Calculated properties

hexagonal Mn2IrCoGe2 (space group P-6m2), biaxially strained by +2% in the (0001) plane, cell otherwise fixed
functional: PBEsol
density of states N(E) averaged over approximately E_F ± 0.2 eV: 0.720 states/eV per atom
electron spin polarization in an energy window around E_F: -6.66 %
highest spin magnetic moment among all atomic sites: 2.859 μB
average in-plane stress (tensile positive): 8.748 GPa